{"formula": "rocksalt SnTe", "sg": "Fm-3m", "case": "Bi atom occupying a Te lattice site, site fraction 1/16", "xc": "EV93", "calculated gap between filled and empty levels [eV]": 0.000}
{"formula": "Ta3VN4", "sg": "P-6m2", "case": "neutral interstitial O, 32 atoms per supercell", "xc": "r2SCAN+D3(BJ)-ATM", "calculated gap between filled and empty levels [eV]": 0.000}
{"formula": "KTaO3", "sg": "C2/m", "case": "Hf substituting for Ta, 1 in 6", "xc": "SOGGA11-X", "calculated gap between filled and empty levels [eV]": 4.904, "net spin moment of the cell [μB]": 1, "largest spin moment on one atom [μB]": 0.506}
{"formula": "CsAlTe2", "sg": "C2", "case": "Sb atom occupying a Te lattice site (4-fold site), site fraction 1/16", "xc": "HSE", "calculated gap between filled and empty levels [eV]": 1.341, "net spin moment of the cell [μB]": 1, "largest spin moment on one atom [μB]": 0.357}
{"formula": "ScInS2", "sg": "R-3m", "case": "Pb substituting for In, 1 in 7", "xc": "HLE16", "calculated gap between filled and empty levels [eV]": 0.000}
{"formula": "InVO4-V", "case": "Li atom occupying a vanadium lattice site, site fraction 1/4", "xc": "HSE", "calculated gap between filled and empty levels [eV]": 0.270, "net spin moment of the cell [μB]": 4, "largest spin moment on one atom [μB]": 0.605}
{"formula": "W2Mo2S5Te3", "sg": "P3m1", "xc": "r²SCAN", "calculated gap between filled and empty levels [eV]": 0.000}
{"formula": "HfPt2S3Se3", "sg": "P3m1", "case": "Bi substituting for Se (site 2 of 3), 1 in 12", "xc": "HSE06+D3(BJ)", "calculated gap between filled and empty levels [eV]": 0.000}
{"formula": "SnGe3Si6", "sg": "Cm", "case": "neutral Si vacancy (site 6 of 6), 30 atoms per supercell", "xc": "vdW-DF-cx", "remark": "doubtful: the moment doesn't fit the electron count, so bands are partly filled on this k-mesh", "calculated gap between filled and empty levels [eV]": 0.000}
{"formula": "3R graphite (C)", "case": "substitutional Cl, doped with 3.12% chlorine", "xc": "B3PW91", "calculated gap between filled and empty levels [eV]": 0.000, "largest spin moment on one atom [μB]": 0.074}
{"formula": "Ca2Bi2Se5", "sg": "P-3m1", "case": "As atom occupying a Se lattice site (next to 3 Bi), doped with 5% arsenic", "xc": "SCAN0", "calculated gap between filled and empty levels [eV]": 0.000}
{"formula": "Ag2CuAsS4", "sg": "I-4", "case": "Pb atom occupying an Ag lattice site (site 1 of 2), site fraction 1/8", "xc": "HSE", "calculated gap between filled and empty levels [eV]": 0.000}
{"formula": "Ag2HgSnTe4", "sg": "I-42m", "case": "In atom occupying a Hg lattice site, site fraction 1/4", "xc": "r²SCAN", "calculated gap between filled and empty levels [eV]": 0.000}
{"formula": "GeO2", "sg": "Ima2", "case": "B atom occupying a Ge lattice site, site fraction 1/12", "xc": "r²SCAN", "calculated gap between filled and empty levels [eV]": 1.201}
{"formula": "As", "sg": "P-3m1", "case": "neutral interstitial N, 36 atoms per supercell", "xc": "HSE06+D3(BJ)", "calculated gap between filled and empty levels [eV]": 0.000}
{"formula": "ZrRhSb", "sg": "F-43m", "case": "Pb substituting for Sb, 25% Pb", "xc": "HSE", "calculated gap between filled and empty levels [eV]": 0.000}
{"formula": "Hg2NBr", "sg": "P6_3/mmc", "case": "S atom occupying a Br lattice site (11-fold site), site fraction 1/8", "xc": "r2SCAN+D3(BJ)", "calculated gap between filled and empty levels [eV]": 0.377}
{"formula": "rutile TiO2", "sg": "P42/mnm", "case": "Ni substituting for Ti, 1 in 16", "xc": "GFN1-xTB (tight binding)", "calculated gap between filled and empty levels [eV]": 1.195}
{"formula": "stannite Cu2CdSnSe4", "sg": "I-42m", "case": "S substituting for Se, 1 in 16", "xc": "Hartree-Fock", "calculated gap between filled and empty levels [eV]": 7.020}
{"formula": "PbSi2C3", "sg": "P3m1", "xc": "vdW-DF3-opt2", "calculated gap between filled and empty levels [eV]": 0.020}
{"formula": "ZnRhF6", "sg": "R-3", "xc": "HISS", "calculated gap between filled and empty levels [eV]": 3.437, "largest spin moment on one atom [μB]": 0.733}
{"formula": "Cu2HgSnS4", "sg": "I-42m", "case": "Zn substituting for Hg, 1 in 4", "xc": "LDA", "calculated gap between filled and empty levels [eV]": 0.000}
{"formula": "H4CoO2Br2", "sg": "C2/m", "xc": "HSE", "calculated gap between filled and empty levels [eV]": 4.017, "largest spin moment on one atom [μB]": 2.619}
{"formula": "BaCa2MgSe4", "sg": "Cmcm", "case": "As atom occupying a Se lattice site (next to 4 Ca), site fraction 1/16", "xc": "r²SCAN", "calculated gap between filled and empty levels [eV]": 0.739}
{"formula": "ZrTe", "case": "neutral Zr-on-Te antisite in a sheet, 36-atom cell", "xc": "HSE", "remark": "doubtful", "calculated gap between filled and empty levels [eV]": 0.191, "net spin moment of the cell [μB]": 2}
{"formula": "TiRhCuSn", "sg": "F-43m", "case": "neutral Ti-on-Cu antisite, 32-atom cell", "xc": "HSE", "remark": "doubtful: the moment doesn't fit the electron count, so bands are partly filled on this k-mesh", "calculated gap between filled and empty levels [eV]": 0.000, "net spin moment of the cell [μB]": 2.5, "largest spin moment on one atom [μB]": 1.299}
{"formula": "In6PAs2Sb3", "sg": "P3m1", "case": "Te atom occupying an As lattice site (site 2 of 2), site fraction 1/6", "xc": "vdW-DF-cx", "calculated gap between filled and empty levels [eV]": 0.000}
{"formula": "YSc7N8", "sg": "Fm-3m", "case": "neutral N vacancy (next to 6 Sc), 32 atoms per supercell", "xc": "r²SCAN", "calculated gap between filled and empty levels [eV]": 0.000}
{"formula": "Ga4AlAs3Sb2", "sg": "Cm", "xc": "GGA-PBEsol", "calculated gap between filled and empty levels [eV]": 0.000}
{"formula": "TaNb7As3P5", "sg": "C2", "case": "neutral P vacancy (site 1 of 3), 32 atoms per supercell", "xc": "HSE", "calculated gap between filled and empty levels [eV]": 0.000}
{"formula": "Ge3Si", "sg": "P2_1/m", "xc": "AM05", "calculated gap between filled and empty levels [eV]": 0.030}
{"formula": "Sn2Ge7Si3", "sg": "Cm", "case": "Al atom occupying a Si lattice site (next to 2 Ge and 2 Si), doped with 16.7% aluminum", "xc": "BLYP", "calculated gap between filled and empty levels [eV]": 0.000}